First-principles data

Crystal & System & Method & Remark & Lower limit of log10 of the uptake rate on TiN(100) over that on Si3N4 (150 °C) & Lower limit of log10 of the uptake rate on TiN(100) over that on Si3N4 (250 °C) & Lower limit of log10 of the uptake rate on TiN(100) over that on Si3N4 (350 °C) & Upper limit of log10 of the uptake rate on TiN(100) over that on Si3N4 (150 °C) & Upper limit of log10 of the uptake rate on TiN(100) over that on Si3N4 (250 °C) & Upper limit of log10 of the uptake rate on TiN(100) over that on Si3N4 (350 °C) \\
\hline
bare TiN(100) versus amorphous Si3N4 with 4.3 NH2 and 4.3 NH per nm² & initial uptake of bis(ethylcyclopentadienyl)ruthenium after the inhibitor hexamethyldisilazane (100 Pa; a layer with a one-molecule gap in each cell wherever it stays), precursor at 10 Pa & transition-state theory on rev-vdW-DF2//r²SCAN+rVV10 (no better than guessing on published processes) & this method missed its lab check on sticking probabilities; first steps on ideal surfaces, not a film's selectivity; one patch of a glass that a learned potential made; the limits are for a further step that takes 1 s or no time; the slab has a lower form; this approach missed its lab check on selectivity; uptake on Si3N4 is rough; uptake on TiN(100) is rough & 14.8 & 12.1 & 10.2 & 18.7 & 15.2 & 12.9 \\